When the S(O)–Sr(Hf) pair in baddeleyite-type HfO₂ (charge -1, spin 1/2, on the O site with 3 Hf at a mean 2.08 Å, about C1 symmetry, nucleus: Hf with 6 O at 2.02 to 2.21 Å and 1 S at 2.49 Å, 2.49 Å from the atom with the most spin) is calculated with DD-PBE0 on HSE06 geometries (remark: this charge is never the stable one), the net spin on the atom (in its Voronoi cell) is 0.002 electrons.
When an O atom (neighbours Ga at 1.86 Å (which has 4 O), In at 2.13 Å (5 O), In at 2.14 Å (6 O); 3.25 Å from the defect) at an O vacancy (charge +2; the missing O was bonded to 2 In and 1 Ga; nearest metals In at 2.1 Å, In at 2.4 Å, Ga at 2.8 Å, Ga at 3.1 Å and Zn at 3.3 Å) in a-In–Ga–Zn–O with cation ratio In:Ga:Zn = 2:3:1 (smeared by 1 eV, energy axis anchored to the peak position measured for ZnO) is calculated with r2SCAN with a full core hole (remark: such values missed their lab check; a learned potential made the glass; includes a lasting rearrangement of the glass), the onset of the O K-edge absorption (where the cross-section reaches 0.25 Mb) is 531.70 eV, the centroid of the O K-edge absorption (over 528 to 548 eV) is 538.55 eV, the peak energy of the O K-edge absorption (1st of 3 peaks) is 533.2 eV, the peak energy of the O K-edge absorption (2nd of 3 peaks) is 537.2 eV and the peak energy of the O K-edge absorption (3rd of 3 peaks) is 544.3 eV.
When one impact of a neutral 25 eV Ar atom on a-SiO₂ with F (reconstructed) (incident along the normal, aimed at a point 0.1 Å from the highest atom, which is F, on a line that passes 0.10 Å from F 0.8 Å above the top and 1.02 Å from Si 0.4 Å below the top, slab at 0 K, depths below the host's highest atom, negative above it) is calculated with r2SCAN molecular dynamics (remark: the total energy wasn't well conserved; one trajectory, not a mean; a learned potential made the glass), the kinetic energy of the slab (at 109.3 fs) is 11.48 eV, the kinetic energy of the slab (at 309.9 fs) is 5.95 eV, the kinetic energy of the slab (at 513.9 fs) is 3.72 eV, the kinetic energy of the slab (at 708.9 fs) is 2.26 eV and the kinetic energy of the slab (at 945.9 fs) is 1.37 eV.
When solution-phase oxidation of the Ge-Ge linkage of Ge(GeH₃)₃-GeH₃ (a molecular cluster representing germanium) by H₂O₂ together with NH₃ in water (concerted oxidation pathway, 3 extra explicit waters, 1 mol L⁻¹ pre-associated etchant) is calculated with B3LYP-D4/C-PCM (remark: this method missed its lab check; ωB97M-V's barriers for Ge and SiGe are far above those from measured etch rates), the Gibbs energy rise at 25 °C (between the two points that set ωB97M-V's barrier) is 127.3 kJ/mol.
When a shorted metal-ferroelectric-metal structure of Pca2_1 Hf₀.₅Zr₀.₅O₂(001) with Hf(0001) as top and bottom electrodes (8 cation planes thick, ordered alloy, hcp Hf strained to fit the film, abrupt single-domain model, polarization counted from cubic fluorite, polarized from bottom to top, with one O moved from the film's outermost layer into the electrode at the top interface, one per 79 Å², neutral cell, planes counted from the interface that the polarization points away from) is calculated with r2SCAN+rVV10 (remark: not checked against measurements; the electrode is strained by up to 5.1%), the defect-induced band shift relative to the Fermi level in cation plane 1 is -0.02 eV, the defect-induced band shift relative to the Fermi level in cation plane 2 is -0.06 eV, the defect-induced band shift relative to the Fermi level in cation plane 3 is -0.10 eV, the defect-induced band shift relative to the Fermi level in cation plane 4 is -0.13 eV, the defect-induced band shift relative to the Fermi level in cation plane 5 is -0.16 eV and the defect-induced band shift relative to the Fermi level in cation plane 6 is -0.18 eV.
When a free-standing 1.19 nm diameter [0001] nanowire of trigonal Ni₂Al₃ (space group P3̄m1, No. 164) (40-atom Al₂₄Ni₁₆ repeat unit, axial transport at 300 K) is calculated with PBEsol on rescaled r2SCAN geometries (remark: not checked against measurements), the ballistic conductance (Fermi level shifted by -0.2 eV) is 9.12 G₀, the ballistic conductance (Fermi level shifted by -0.1 eV) is 9.01 G₀, the ballistic conductance (Fermi level shifted by +0.1 eV) is 9.74 G₀ and the ballistic conductance (Fermi level shifted by +0.2 eV) is 9.23 G₀.
When the Al(Ga)–Mg(Ga) pair in monoclinic Ga₂O₃ (charge +1, spin 1, on the Ga site with 6 O at a mean 2.00 Å and the Ga site with 6 O at a mean 2.00 Å, about C1 symmetry, nucleus: Al with 6 O at 1.88 to 2.00 Å, part of the defect, 4.9 Å from the atom with the most spin) is calculated with HSE (remark: the isotropic part lacks core polarization), the isotropic ²⁷Al hyperfine coupling a is -7.95 MHz and the axial ²⁷Al hyperfine coupling b (A∥ = a + 2b) is 0.58 MHz.
When Ga on As's site next to interstitial H in zinc-blende GaAs (space group F-43m) (charge -1, Cs symmetry) is calculated with HSE06 at r2SCAN's lattice (remark: the cell may be too small), the mean distance from H to 2 Ga neighbours (for the defect's H, 64-site cell, one k-point) is 1.654 Å.
When the elementary step N₂H₄* ⟶ NH₂NH* + H* on a Ru(0001) surface precovered with trimethylenemethane, C(CH2)3, at 2.9 nm⁻² (1.02 nm² cell, tmm: trimethylenemethane) is calculated with optB88-vdW//rev-vdW-DF2 (remark: the same calculation in rev-vdW-DF2 missed its lab check on clean surfaces' barriers), the activation barrier from the adsorbed reactant is 0.76 eV, the reverse activation barrier from the separately adsorbed products is 1.33 eV and the energy of the transition state less that on the clean surface, both relative to the gas is 0.95 eV.
We ran HSE06 on r2SCAN geometries on InN (P63mc) with Se on 2.78% of the N sites (8.9×10²⁰ cm⁻³) (periodic array of neutral dopants, at the undoped r2SCAN lattice, no spin-orbit coupling) (remark: this method missed its lab check) and found that its optical effective mass along c (undoped host with as many electrons in rigid bands) is 0.361 m_e and its optical effective mass perpendicular to c (undoped host with as many electrons in rigid bands) is 0.396 m_e.
We ran harmonic transition-state theory on r2SCAN+rVV10//rev-vdW-DF2 on the surface reaction IrF(ads) + H(ads) → Ir(ads) + HF(ads) on Ir(100) (remark: the same calculation in rev-vdW-DF2 missed its lab check on barriers; the saddle is only one stage's, and another may be higher; DFT didn't follow the whole path) and found that its log10 of the forward rate constant in s⁻¹ (200 °C, per site at unit coverages) is -3.3, its log10 of the forward rate constant in s⁻¹ (300 °C, per site at unit coverages) is -0.3, its log10 of the forward rate constant in s⁻¹ (400 °C, per site at unit coverages) is 1.8 and its log10 of the backward rate constant in s⁻¹ (300 °C, per site at unit coverages) is 12.7.
When the Hf(In)–Oᵢ pair in c-In₂O₃ (charge 0, spin 1/2, on the In site with 6 O at a mean 2.19 Å, about C1 symmetry, nucleus: Hf with 7 O at 2.01 to 2.21 Å, part of the defect, 2.01 Å from the atom with the most spin) is calculated with r2SCAN on HSE06 geometries (remark: this charge is never the stable one; the isotropic part lacks core polarization), the isotropic ¹⁷⁷Hf hyperfine coupling a is -22.1 MHz and the axial ¹⁷⁷Hf hyperfine coupling b (A∥ = a + 2b) is -0.66 MHz.
We ran r²SCAN on polar orthorhombic (Pca21) HfO2 with Sc on 3.12% of the cation sites and V on 3.12% of the cation sites (stress-free, one quasi-random Hf30ScVO64 cell, uniform polarization reversal with the polar and spacer layers swapping roles) (remark: not checked against measurements) and found that its energy of the reversed state relative to the start, with the dopants left in place is -1.0 meV per formula unit and its spontaneous polarization (half the charge switched along c) is 47.7 μC/cm².
When diffusion of the interstitial C along the coincidence interface of RuAl(110) with Ti-terminated TiN(111) (matched at 13:21 surface cells, rotated by 11.3°, TiN strained by 1.7% and -1.2%) is calculated with r²SCAN (remark: this method missed its lab check; an idealized interface), the segregation energy from the same defect in bulk RuAl (negative if bound) is -1.73 eV.
We ran HSE06 on r2SCAN geometries on ZnS (space group P63mc) (wurtzite structure, in tension along [0001], other stresses relaxed) (remark: the same calculation in r2SCAN missed its lab check) and found that its ideal tensile strength (estimated at r2SCAN's peak strain) is 11.9 GPa.
We ran r2SCAN+rVV10 on a shorted capacitor of polar (Pca21) Hf0.5Zr0.5O2 (111) between Ru(0001) electrodes (6 cation planes thick, ordered alloy, hcp Ru strained to fit the film, abrupt single-domain model, polarization counted from cubic fluorite, with Ge in place of all the outermost cations at its top interface, polarized toward the top interface, at the interface that the polarization points toward) (remark: not checked against measurements; the film became distorted at an interface; the film reconstructed here) and found that its distance from the film's outermost cations to the electrode's first plane is 2.51 Å, its buckling of the electrode's first plane is 0.23 Å, its Bader charge of the nearer half of the electrode is 2.93 e/nm², its mean Bader charge of the film's outermost O is -1.15 e and its greatest height of the film's O beyond its outermost cations is 1.41 Å.
When an O atom (bonded to 4 Zn; 3.02 Å from the defect) at an O vacancy (charge 0; the missing O was bonded to 2 In and 1 Zn; nearest metals In at 2.0 Å, In at 2.1 Å, Zn at 2.6 Å, Zn at 2.8 Å and Zn at 3.4 Å) in amorphous In-Zn mixed oxide with a molar In-to-Zn ratio of 1:3 is calculated with r²SCAN (remark: not checked against measurements; a learned potential made the glass; it may ionize in a larger cell; with the core hole its sign may differ), the initial-state O 1s binding-energy shift (relative to its element's mean in the defect-free film) is -0.05 eV and the initial-state O 1s binding-energy shift (relative to the same atom without the defect) is 0.10 eV.
We ran HSE on a Zr(Al) center in AlN (charge -1, spin 1, about C3v symmetry, nucleus: Zr with 5 N at 2.14 to 2.66 Å, part of the defect and with the most spin) and found that its net spin on the atom (in its Voronoi cell) is 1.081 electrons, its net s spin on the atom (in its PAW sphere) is 0.065 electrons, its net p spin on the atom (in its PAW sphere) is -0.006 electrons, its net d spin on the atom (in its PAW sphere) is 0.721 electrons and its net f spin on the atom (in its PAW sphere) is 0.001 electrons.
We ran r2SCAN+rVV10 on the etch step (*F)(*PF)GaF2 → the surface without it + GaF3(g) (GaF3 leaving; once the site has reacted with 3 F2) on bare (110) facet of GaP (1.25 nm² supercell) and found that its zero-point correction to the reaction energy (to the separated products) is -0.04 eV.
We ran HSE on Pt on Si's site next to Sn on Si's site in diamond cubic Si (space group Fd-3m) (charge -1, spin 1/2, about C1 symmetry, nucleus: Si with 1 Pt at 2.31 Å and 3 Si at 2.33 to 2.37 Å, 2.31 Å from the atom with the most spin) (remark: sensitive to the k-mesh; rough, as it's sensitive to the k-mesh; the isotropic part lacks core polarization) and found that its principal ²⁹Si hyperfine value (smallest in size) is -99.9 MHz, its principal ²⁹Si hyperfine value (middle in size) is -102 MHz and its principal ²⁹Si hyperfine value (largest in size) is -156 MHz.
We ran HISS on a Ge dangling bond (backed by two Si and one Ge) with added OH near the interface of SiO2 on relaxed Si0.5Ge0.5(001) (within Si₀.₅Ge₀.₅, 0.5 Å from interface no. 2) (remark: one site in one model; the site was built around H, so may be tight; a lower structure may be missing; the passivant doesn't stay bonded at the defect; the defect moves or rebonds away from this site; its rebonding leaves an atom further out short of a bond; its depth differs with its charge; not checked against measurements) and found that its binding energy (positive if bound) relative to a free OH radical (charge -1 before and after) is 2.41 eV.
We ran r²SCAN on an O atom (bonded to 1 In and 3 Zn; 3.36 Å from the defect) at interstitial H (charge +1; as a hydroxyl; nearest metals Zn at 2.4 Å, Zn at 2.5 Å, Zn at 2.5 Å, In at 2.8 Å and Zn at 2.9 Å) in amorphous In-Zn oxide (In:Zn = 2:1) (remark: not checked against measurements; a learned potential made the glass; without the cell's charged background, about 0.2 eV higher per unit of positive charge; with the core hole its sign may differ) and found that its initial-state O 1s binding-energy shift (relative to its element's mean in the defect-free film) is 0.28 eV and its initial-state O 1s binding-energy shift (relative to the same atom without the defect) is 0.05 eV.
We ran HSE on the N(O)–v(Mg) pair in MgO (charge 0, spin 1/2, about Cs symmetry, nucleus: Mg with 5 O at 2.01 to 2.09 Å, 2.82 Å from the atom with the most spin) (remark: this charge is never the stable one) and found that its quadrupole coupling eQVzz/h of ²⁵Mg is 9.68 MHz, its field-gradient asymmetry η is 0.21 and its net spin on the atom (in its Voronoi cell) is 0.008 electrons.
We ran HSE06 on r2SCAN geometries on a Zn atom (bonded to 4 O; 3.84 Å from the defect) at an O vacancy holding two H (charge 0; as two H on metals; the missing O was bonded to 1 Ga and 3 Zn; nearest metals Ga at 1.7 Å, Zn at 2.2 Å, Zn at 2.4 Å, Zn at 2.5 Å and Zn at 3.3 Å) in amorphous Ga-Zn mixed oxide with a molar Ga-to-Zn ratio of 1:2 (remark: such values missed their lab check; a learned potential made the glass; includes a lasting rearrangement of the glass) and found that its quadrupole coupling C_Q of ⁶⁷Zn is 22.7 MHz.
When the Co(0001) surface reaction iPr-MeAMD(ad) + HCOOH(ad) → H(iPr-MeAMD)(ad) + HCOO(ad) (HiPr-amd: N,N'-diisopropylacetamidine, iPr-amd: N,N'-diisopropylacetamidinate) is calculated with harmonic transition-state theory on r2SCAN+rVV10//rev-vdW-DF2 (remark: the same calculation in rev-vdW-DF2 missed its lab check on barriers), the log10 of the forward rate constant in s⁻¹ (200 °C, per site at unit coverages) is 8.8, the log10 of the forward rate constant in s⁻¹ (300 °C, per site at unit coverages) is 9.3, the log10 of the forward rate constant in s⁻¹ (400 °C, per site at unit coverages) is 9.7 and the log10 of the backward rate constant in s⁻¹ (300 °C, per site at unit coverages) is 8.7.
When Sc interstitial in carbon-doped oxide (SiCOH) with CH3:Si = 2:3 (charge state 0, averaged over the lowest-energy site in each cell) is calculated with PBEsol on r2SCAN geometries (remark: not checked against measurements; the glass is a bond-switching model), the solution energy (against bulk Sc) is 1.20 eV and the solution energy (against a free Sc atom) is -3.34 eV.
When the reaction Si-O + H2S → Si-SH + H-O of one molecule with one Si-O bond in carbon-doped oxide (SiCOH) with one CH3 per Si (amorphous Si₂₂C₂₂O₃₃H₆₆ model) (at one 1.64 Å bond picked for a low transition state, with the attacked Si bonded to 3 O and 1 C, and the leaving O to 2 Si at an angle of 127° to the bond, before the molecule comes) is calculated with r2SCAN+rVV10 (remark: the glass is a bond-switching model), the Bader charge of the attacked Si is 3.14 e and the Bader charge of the leaving O is -1.64 e.
We ran r2SCAN-D4//ωB97X-D3(BJ) on the gas-phase dissociative electron attachment e⁻ + CoCp(CO)(thf) → CoCp(CO)⁻ + THF (thf: tetrahydrofuran) (remark: not checked against measurements; a ground state's spin is unsure) and found that its thermochemical threshold energy at 0 K is -0.59 eV.
When a Crᵢ center in fluorite CaF₂ is calculated with r²SCAN, the Bader charge of the Cr atom (defect charge -4) is -2.02 e.
We ran optB88-vdW//rev-vdW-DF2 on the reaction (EtCp)* → cyclo[C(CHCH3)CHCHCHCH]* + H* on Ni/Si-terminated NiSi(010) (axes b < a < c) (remark: the same calculation in rev-vdW-DF2 missed its lab check) and found that its activation barrier from the adsorbed reactant is 0.73 eV.
We ran optB88-vdW//rev-vdW-DF2 on the fragmentation of surface-bound Al(CH₃CH(CH₂)CH₃)(CH₂CHCH₂) into Al(CH₂CHCH₂) and CH₃CH(CH₂)CH₃ adsorbates on the aluminum-terminated (100) facet of NiAl (remark: the same calculation in rev-vdW-DF2 missed its lab check) and found that its activation barrier from the adsorbed reactant is 1.04 eV.
When a shorted capacitor of polar (Pca21) Hf0.5Zr0.5O2 (001) between O-ended IrO2(100) electrodes (8 cation planes thick, ordered alloy, rutile IrO2 strained to fit the film, abrupt single-domain model, polarization counted from cubic fluorite, with 1 O added for each outermost cation at its top interface, polarized away from the top interface) is calculated with r2SCAN+rVV10 (remark: the same calculation in HSE06 missed its lab check; the film became distorted at an interface), the electron barrier (interface that the polarization points away from) is 3.88 eV, the electron barrier (interface that the polarization points toward) is 1.84 eV, the hole barrier (interface that the polarization points away from) is 0.75 eV and the hole barrier (interface that the polarization points toward) is 2.79 eV.